Calculated properties

r²SCAN+rVV10 gives NO on an otherwise clean Cu(111) surface (intact molecule, surface coverage 1.14 nm^-2) a shortest adsorbate–surface N–Cu distance of 1.97 Å and a maximum change in N–O bond length upon adsorption of 0.056 Å.